First-principles data

- TaPt2SSe5 (Cm), sheet, 2 layers: optB86b-vdW (remark: doubtful) E_vac − EF 4.55 eV